Simulation summary

Cu2ZrTe2S (space group C2/m); DFT (r2SCAN); C44: 17.8 GPa; C55: 28.4 GPa; C66: 17.7 GPa; C15: 10.2 GPa; C25: 7.4 GPa; C35: 9.1 GPa